DFT results

crystal; space group; case; method; calculated bandgap energy [eV]
Hg2Zn2BeTe5; P1; -; PBEsol; 0.7
ZrZn2F8(0 0 1); C2/m; 12.8 Å thin film; PBEsol; 4.7
Te4O4SeS3; Cm; -; SCAN0; 3.1
Zn3CdSSe2Te; Pm; -; HSE06; 1.5
PdYGe2(0 0 1); Cmcm; 6.4 Å thin film; mBEEF; 0.0
InGaTeS; Pm; -; rev-vdW-DF2; 0.3
AuBa2Sb; Fm-3m; -; PBEsol; 0.6
AlTa4Si; I422; -; r2SCAN; 0.0